AuIn$_{2}$ in Fm-3m, applied [001]–[110] shear of +5.4% | r2SCAN (remark: doubtful) | E(ε) − E(0) 3.887 meV per atom
CrVZrN$_{3}$ in P3m1, biaxially strained by +1.5% in the (0001) plane | PET-OMat-S (machine-learned potential) | E(ε) − E(0) 3.468 meV per atom | mean in-plane normal stress in the tension-positive convention 3.567 GPa
TaWMo$_{4}$CuIr in Pmm2, biaxially strained by +1% in the (010) plane | HISS | E(ε) − E(0) 5.660 meV per atom | mean in-plane normal stress in the tension-positive convention 5.971 GPa
stannite CZTSe, applied [110]–[001] shear of +6.75% | SG4 | E(ε) − E(0) 10.73 meV per atom | shear stress σ$_{s}$ 2.253 GPa
BaSr$_{2}$Ti$_{3}$O$_{9}$ in P4/mmm, (100) plane strained biaxially by +3%, remaining dimensions unchanged | MACE-MPA-0 (machine-learned potential) | E(ε) − E(0) 26.08 meV per atom | mean in-plane normal stress in the tension-positive convention 10.21 GPa
Sr$_{2}$RuFeO$_{6}$ in C2/m, +1% strain applied along the [100] axis | PET-OMat-S (machine-learned potential) | E(ε) − E(0) 0.780 meV per atom | σ (uniaxial, tension positive) 1.984 GPa
F₆NaRhSr in P312, (0001)-plane biaxial strain: +0.8% | PBEsol | E(ε) − E(0) 0.346 meV per atom | mean in-plane normal stress in the tension-positive convention 0.472 GPa
Bi$_{2}$Sb$_{4}$SeTe$_{8}$ in Cm, (001) plane strained biaxially by +3.6%, remaining dimensions unchanged | MACE-MPA-0+D3(BJ) (machine-learned potential) | E(ε) − E(0) 21.33 meV per atom | mean in-plane normal stress in the tension-positive convention 2.771 GPa